In2Al3N5 (space group R3m) by r²SCAN+D4 (remark: without LO-TO splitting) -> highest zone-center phonon frequency 854 cm-1
V2Se (space group P4/nmm, #129) by vdW-DF3-opt1 -> density of states within about 0.2 eV of the Fermi level 0.847 states/eV per atom
NaBeSb (space group P63/mmc, #194) by r²SCAN -> formation energy -0.30 eV/atom
Cr3WSb8 (space group P422, #89) by PBEsol -> formation energy 0.15 eV/atom
La2GaSn (space group Amm2, #38) by SevenNet-l3i5 (machine-learned potential) -> bulk modulus 46 GPa
K5H4F (space group R-3m, #166) by r²SCAN0 -> theoretical band gap 5.51 eV
Sc2IrGa (space group Fm-3m, #225) by LAK -> theoretical band gap 0.00 eV
BaSr3Ga4Si4 (space group P-6m2) by r²SCAN+rVV10 -> density of states within about 0.4 eV of the Fermi level 0.357 states/eV per atom